DFT results

1. Au₂Li in R-3m, spin-orbit: if heavy: the Boltzmann equation for a metal (r²SCAN, scaled by Ziman's formula, with PBEsol's spin-orbit correction) phonon contribution to the resistivity at 77 K from Ziman's formula with the r2SCAN functional and any spin-orbit coupling (SOC) correction 1.25 micro-ohm cm
2. Sn₂Y in Cmcm, spin-orbit: if heavy: the Boltzmann equation for a metal (r²SCAN, scaled by Ziman's formula, with PBEsol's spin-orbit correction) phonon contribution to the resistivity at 77 K from Ziman's formula with the r2SCAN functional and any spin-orbit coupling (SOC) correction 4.38 micro-ohm cm
3. Ta2VRe2 in Cmcm: the Boltzmann equation for a metal (r²SCAN, scaled by Ziman's formula, with PBEsol's spin-orbit correction) phonon contribution to the resistivity at 77 K from Ziman's formula with the r2SCAN functional and any spin-orbit coupling (SOC) correction 0.67 micro-ohm cm
4. B₆HfTaY in P6mm, spin-orbit: if heavy: the Boltzmann equation for a metal (r²SCAN, scaled by Ziman's formula, with PBEsol's spin-orbit correction) phonon contribution to the resistivity at 77 K from Ziman's formula with the r2SCAN functional and any spin-orbit coupling (SOC) correction 0.87 micro-ohm cm
5. Ir₃O₈Rh in Cmmm, spin-orbit: if heavy: the Boltzmann equation for a metal (r²SCAN, scaled by Ziman's formula, with PBEsol's spin-orbit correction) phonon contribution to the resistivity at 77 K from Ziman's formula with the r2SCAN functional and any spin-orbit coupling (SOC) correction 1.17 micro-ohm cm
6. GaPt₄Zn₃ in Pmmm, spin-orbit: if heavy: the Boltzmann equation for a metal (r²SCAN, scaled by Ziman's formula, with PBEsol's spin-orbit correction) phonon contribution to the resistivity at 77 K from Ziman's formula with the r2SCAN functional and any spin-orbit coupling (SOC) correction 1.21 micro-ohm cm
7. AuSc₂Tc in P4/mmm, spin-orbit: if heavy: the Boltzmann equation for a metal (r²SCAN, scaled by Ziman's formula, with PBEsol's spin-orbit correction) phonon contribution to the resistivity at 77 K from Ziman's formula with the r2SCAN functional and any spin-orbit coupling (SOC) correction 2.63 micro-ohm cm
8. GeIr₃Sn₂ in P-62m, spin-orbit: if heavy: the Boltzmann equation for a metal (r²SCAN, scaled by Ziman's formula, with PBEsol's spin-orbit correction) phonon contribution to the resistivity at 77 K from Ziman's formula with the r2SCAN functional and any spin-orbit coupling (SOC) correction 1.17 micro-ohm cm
9. AlIr₄Zn₃ in Im-3m, spin-orbit: if heavy: the Boltzmann equation for a metal (r²SCAN, scaled by Ziman's formula, with PBEsol's spin-orbit correction) phonon contribution to the resistivity at 77 K from Ziman's formula with the r2SCAN functional and any spin-orbit coupling (SOC) correction 1.36 micro-ohm cm
10. Sb₃Sc₄Sn in Pm-3m, spin-orbit: if heavy: the Boltzmann equation for a metal (r²SCAN, scaled by Ziman's formula, with PBEsol's spin-orbit correction) phonon contribution to the resistivity at 77 K from Ziman's formula with the r2SCAN functional and any spin-orbit coupling (SOC) correction 3.47 micro-ohm cm
11. L10 CdPt, spin-orbit: if heavy: the Boltzmann equation for a metal (r²SCAN, scaled by Ziman's formula, with PBEsol's spin-orbit correction) phonon contribution to the resistivity at 77 K from Ziman's formula with the r2SCAN functional and any spin-orbit coupling (SOC) correction 0.91 micro-ohm cm
12. Ta2ZnGa5 in P-4m2, spin-orbit: if heavy: the Boltzmann equation for a metal (r²SCAN, scaled by Ziman's formula, with PBEsol's spin-orbit correction) phonon contribution to the resistivity at 77 K from Ziman's formula with the r2SCAN functional and any spin-orbit coupling (SOC) correction 2.69 micro-ohm cm